formula & space group & system & method & remark & result \\
\hline
α-quartz SiO2 & P3221, trigonal & P substitutional on Si next to F at an interstitial site (P_{Si}–F_{i}), charge +1, spin 1/2, about C1 symmetry, nucleus: O with 2 Si at 1.68 to 1.88 Å, with the most spin & PBEsol on HSE06 geometries & HSE06, which gave the structure, may spread the hole too far & isotropic ¹⁷O hyperfine coupling a -29.0 MHz; axial ¹⁷O hyperfine coupling b (A∥ = a + 2b) -88.1 MHz; quadrupole coupling eQVzz/h of ¹⁷O -7.67 MHz; net spin on the atom (in its Voronoi cell) 0.569 electrons \\
monoclinic HfO2 & P21/c & interstitial Ni, charge +3, spin 1/2, about C1 symmetry, nucleus: O with 1 Ni at 1.83 Å and 3 Hf at 2.19 to 2.28 Å, 1.83 Å from the atom with the most spin & r2SCAN on HSE06 geometries & in a test radical the isotropic part was over 25% off the all-electron value & isotropic ¹⁷O hyperfine coupling a -2.37 MHz; axial ¹⁷O hyperfine coupling b (A∥ = a + 2b) 2.27 MHz \\
beta-Ga2O3 & C2/m & Ni on Ga's site, charge -1, spin 1, on the Ga site with 6 O at a mean 2.00 Å, about Cs symmetry, nucleus: O with 3 Ga at 1.84 to 2.03 Å and 1 Ni at 2.06 Å, 2.06 Å from the atom with the most spin & DD-PBE0 on HSE06 geometries & - & isotropic ¹⁷O hyperfine coupling a -19.5 MHz; axial ¹⁷O hyperfine coupling b (A∥ = a + 2b) -4.39 MHz; quadrupole coupling eQVzz/h of ¹⁷O -3.10 MHz; net spin on the atom (in its Voronoi cell) 0.039 electrons \\
anatase TiO2 & I41/amd & Cu on Ti's site, charge +2, spin 5/2, about Cs symmetry, nucleus: O with 3 Ti at 1.91 to 2.01 Å, 3.78 Å from the atom with the most spin, mean of 2 alike & HSE06 & a lower, rearranged state exists & isotropic ¹⁷O hyperfine coupling a -1.85 MHz; axial ¹⁷O hyperfine coupling b (A∥ = a + 2b) -1.46 MHz; quadrupole coupling eQVzz/h of ¹⁷O -1.23 MHz; field-gradient asymmetry η 0.88; net spin on the atom (in its Voronoi cell) 0.040 electrons; net s spin on the atom (in its PAW sphere) 0.001 electrons \\